| compound | space group | case | functional | remark | result |
|---|---|---|---|---|---|
| Ag3Cl5 | C2/m | - | PET-OMat-S (machine-learned potential) | doubtful: it relaxed to a cell whose proportions differ from the given one's by over 8%; without LO-TO splitting | highest optical phonon frequency at Γ 270 1/cm |
| HgPb3SSe3 | Pm | - | HSE06 hybrid DFT | - | calculated band-gap energy 1.06 eV |
| LaY5Sb6 | C2/m | - | DFT (PBEsol) | - | heat of formation -1.20 eV atom⁻¹ |
| ZnMgLi2Na2Te4 | Cm | - | r2SCAN meta-GGA | - | calculated direct band gap 1.677 eV |
| Zn4CoY | F-43m | pressure: 2.5 GPa | optPBE-vdW | doubtful: the gap is so narrow that the bands may be inverted | hole effective mass mh* harmonically averaged over directions 0.159 m0 |
| ReTa4Te10 | Cm | - | rVV10 | - | density of states within about 0.4 eV of the Fermi energy 0.546 states/eV per atom |
| GaAl3P4S12Se4 | P1 | - | r2SCAN meta-GGA | - | onset of the high-absorption region (α ≥ 10/μm) 3.618 eV; reflectivity R(λ = 589 nm) 19.08 %; refractive index at 589 nm 2.551; extinction coefficient k at 589 nm 0.000; refractive index at 193 nm 2.284; extinction coefficient k at 193 nm 1.507 |
| Fe2RuBa3S9 | P-3m1 | - | DFT (PBEsol) | - | density of states within about 0.4 eV of the Fermi energy 0.829 states/eV per atom; spin polarization near the Fermi level -23.67 %; maximum atom-resolved spin moment 2.726 μB |
| C10H6S2 | P-1 | - | HSE06+D3 | - | average electron effective mass 1.54 m0 |
| kesterite Cu2ZnGeS4 | I-4 | - | r2SCAN meta-GGA | - | median optical transition energy 5.058 eV |
| GaAs5 | Cc | pressure: 2 GPa | HSE06+D3(BJ) | - | calculated band-gap energy 0.00 eV |
| PbSbSe2I | C2/m | pressure: 4.5 GPa | r2SCAN meta-GGA | - | hole effective mass mh* harmonically averaged over directions 0.459 m0 |
| ZnSiSe | P3m1 | - | DFT (PBEsol) | - | density of states within about 0.2 eV of the Fermi energy 0.307 states/eV per atom; average electron speed at the Fermi level 9.100 10⁵ m/s |
| HfZrW4Mo2C6 | Pm | - | DFT (PBEsol) | - | cell volume per atom 11.6 A^3/atom |
| Zr2WTaC4 | R-3m | - | DFT (PBEsol) | - | density of states within about 0.2 eV of the Fermi energy 0.298 states/eV per atom |
| HgLiFrTe2 | I-4m2 | - | DFT (PBEsol) | without LO-TO splitting | highest optical phonon frequency at Γ 265 1/cm |